formula	symmetry	system	method	remark	result	measured
(010)-oriented Ga2Al3As5 surface	Cm	6.0 Å film	PET-OMAD-S (machine-learned potential)	-	surface energy 0.75 J/m^2	-
Ag2BC11F10	Cm	middle pair	HLE16	-	net spin magnetization integrated over the cell 2 μ_B; maximum atom-resolved spin moment 0.353 μ_B	-
(10-10)-oriented Ir5Pd surface	P-3m1	4.7 Å film	GGA-PBEsol	-	near-Fermi-level density of states (DOS, window half-width ≈ 0.2 eV) 1.617 states/eV per atom	-
Pu2RuOsB8	Amm2	-	AM05	not the ground state	total magnetic moment per atom 0.74 μ_B/atom	-
ScRhCoSi2	I-4m2	(100) surface, 7.7 Å film	r²SCAN	-	work function Φ 4.45 eV	-
Cs2ZnSnTe4	I-42m	(100) surface, 13.5 Å film	r2SCAN+SOC	-	E_vac − E_CBM 3.80 eV	-
(010)-oriented CuSbTe surface	Pnma	8.6 Å film	HSEsol	doubtful: it includes the strain energy of another functional's geometry	surface energy 0.50 J/m^2	-
SiC	P3m1	-	rMS-RPBEl	-	median photon energy hν for optical transitions 7.612 eV	-
FeCoHfSi2	I-4m2	(100) surface, 5.6 Å film	HSE	-	near-Fermi-level density of states (DOS, window half-width ≈ 0.2 eV) 0.317 states/eV per atom	-
SrCaHgAs2	Cmc21	(110) surface, 12.7 Å film	HSE12s	-	ionization energy 3.38 eV	-
Ga5P4Sb	R3m	Si_P (site 2 of 4), 1 in 16	HSE	doubtful	net spin magnetization integrated over the cell 0.000 μ_B; maximum atom-resolved spin moment 0.000 μ_B	-
Sr2SnSb2	P4/mbm	-	r²SCAN	doubtful	near-Fermi-level density of states (DOS, window half-width ≈ 0.2 eV) 0.566 states/eV per atom	-
Mg2Zn2S3Se	R3m	Cu_Zn (next to 4 S), 1 in 8	LDA	doubtful: the moment doesn't fit the electron count, so bands are partly filled on this k-mesh	net spin magnetization integrated over the cell 0.780 μ_B; maximum atom-resolved spin moment 0.287 μ_B	-
(101)-oriented SrNi2Si2 surface	I4/mmm	3.7 Å film	LDA	-	work function Φ 4.53 eV	-
La3Pd2CuIn3	P31m	-	r²SCAN	-	a-axis length 7.723 angstrom; c 4.168 angstrom	-
(100)-oriented KSmPdO3 surface	C2/m	6.3 Å film	r²SCAN	doubtful: the cell isn't fully relaxed	total magnetic moment per atom 0.83 μ_B/atom	-
Zn7S6Se	Imm2	-	r²SCAN	-	a-axis length 3.838 angstrom; b lattice parameter 26.88 angstrom; c 5.425 angstrom	-
TiNbGaAl	Pmmm	Zn_Al, 1 in 8	GGA-PBEsol	-	near-Fermi-level density of states (DOS, window half-width ≈ 0.4 eV) 0.567 states/eV per atom	-
Pu4As3P	Pm-3m	-	SevenNet-0 (machine-learned potential)	-	ΔH_f -1.17 eV atom⁻¹	-
Ag4Sc4Cd3InAl4	Immm	-	r²SCAN	-	theoretical density 6.328 g cm⁻³; ⟨d_NN⟩ 2.979 angstrom; a-axis length 8.356 angstrom; b lattice parameter 8.555 angstrom; c 8.599 angstrom; average distance from In to its 12 nearest neighbors 3.015 angstrom	-
Y3AsSb2	Fmmm	-	r²SCAN	-	elastic Debye temperature θ_D 301.6 K	-
Zr5NbB4C	C2/m	-	HSE03	-	near-Fermi-level density of states (DOS, window half-width ≈ 0.4 eV) 0.329 states/eV per atom; Zr5NbC5–Zr5NbB5 mixing energy (C2/m endmembers as reference) 0.659 meV atom⁻¹	-
(11-20)-oriented CdS surface	R3m	10.3 Å film	r²SCAN	-	ionization energy 6.29 eV	CdS (P63mc): ionisation energy 7.21 eV
Sr2ZnPAs	Cmc21	-	r²SCAN	-	ΔH_f -1.14 eV atom⁻¹	-